{"formula": "Fe-Co-Al compound Fe3Co4Al", "sg": "Im-3m", "xc": "r2SCAN, Reuss's bound at 300 K", "Reuss bulk modulus KR at 300 K (r2SCAN) [GPa]": 192.8}
{"formula": "barium niobium oxide Ba4Nb2O9", "sg": "P-62m", "case": "(11-22) face", "xc": "r2SCAN", "remark": "may be polar", "E_surf [J m⁻²]": 0.7}
{"formula": "magnesium zinc telluride MgZn2Te3", "sg": "Cc", "case": "(33-1) face", "xc": "r2SCAN", "E_surf [J m⁻²]": 0.3}
{"formula": "KCuZrSe3", "sg": "Cmcm", "case": "(010) surface", "xc": "r2SCAN", "ionization potential [eV]": 2.1}
{"formula": "Gd-In compound GdIn3", "sg": "Pm-3m", "xc": "r2SCAN", "magnetic moment per atom [μ_B/atom]": 0.0}
{"formula": "thorium cobalt antimonide Th5CoSb3", "sg": "P6_3/mcm", "case": "(11-20) face", "xc": "r2SCAN+rVV10", "workfunction [eV]": 3.7}
{"formula": "zinc zirconium oxide Zn3Zr2O7", "sg": "Cmc2_1", "xc": "an optimally tuned hybrid (PBE-based)", "tuned percentage of short-range HF exchange [%]": 24.8, "Wannier spread Ω of the orbital used for tuning [Å²]": 1.08}
{"formula": "SrHfO3", "sg": "Pnma", "case": "temperature: 600", "xc": "HSE06", "largest eigenvalue of the κl tensor at 600 K (HSE06 + BTE) [W/(m·K)]": 2.48, "isotopically pure mean κL at 600 K (HSE06, BTE) [W/(m·K)]": 2.47, "4-phonon scattering normalised by total scattering for heat-transporting modes at 600 K (phonon Boltzmann equation, HSE06 hybrid DFT) [%]": 18.0, "phonon mean free path at which the normalized cumulative κL reaches 0.5 (BTE with HSE06, T = 600 K) [nm]": 6.7, "κ_lat (a axis, 600 K, HSE06 BTE) [W/(m·K)]": 2.45, "κ_lat along the b axis at 600 K from the phonon Boltzmann equation in HSE06 [W/(m·K)]": 2.48}
{"formula": "barium calcium titanium oxide Ba4CaTi5O15", "sg": "P4/mmm", "xc": "HSE06", "computed bandgap [eV]": 3.2}
{"formula": "LiScTeSe", "sg": "P3m1", "xc": "r2SCAN", "modulus of rigidity [GPa]": 14, "elastic modulus [GPa]": 37}
{"formula": "Ta2Cu", "sg": "I4/mcm", "xc": "r2SCAN", "mass per unit volume [g cm⁻³]": 14.86, "formation energy with respect to competing phases [meV per atom]": 35, "E_coh [eV per atom]": 6.57, "DOS(EF) [per eV per atom]": 0.62}
{"formula": "MgCdSi2As4", "sg": "I-4", "xc": "HSE06", "κ_lat (a axis, 300 K, HSE06 BTE) [W/(m·K)]": 10.89, "κ_lat along the b axis at 300 K from the phonon Boltzmann equation in HSE06 [W/(m·K)]": 10.89, "lattice part of the thermal conductivity parallel to c at 300 K (Boltzmann transport theory, HSE06 hybrid DFT) [W/(m·K)]": 9.68, "phonon mean free path at which the normalized cumulative κL reaches 0.5 (BTE with HSE06, T = 300 K) [nm]": 278.0, "isotopically pure mean κL at 300 K (HSE06, BTE) [W/(m·K)]": 10.67, "4-phonon scattering normalised by total scattering for heat-transporting modes at 300 K (phonon Boltzmann equation, HSE06 hybrid DFT) [%]": 11.0}
{"formula": "BaLa2O4", "sg": "Pnma", "xc": "HSE06, with a core hole", "spread of O 1s binding energies across sites (HSE06) [eV]": 0.19}
{"formula": "K2SnSe3", "sg": "P-1", "xc": "r2SCAN+rVV10", "volume [Å³ per atom]": 33}
{"formula": "ScNi2Si2", "sg": "I4/mmm", "case": "(112) surface, no spin", "xc": "r2SCAN", "E_surf [J m⁻²]": 1.9}
{"formula": "calcium phosphide Ca5P8", "sg": "C2/m", "xc": "DD-r2SCANH", "difference between the lowest direct and fundamental band gaps (E_dir − Eg) in DD-r2SCANH [eV]": 0.03}